Computed values

At the r2SCAN+U level, Ba7Fe8PdAs16O44 [Pm] shows an average volume per atom of 16.1 Å3/atom. According to r2SCAN, Hf4O7(CO3) [P-1] has a ΔH_f of -3.25 eV/atom.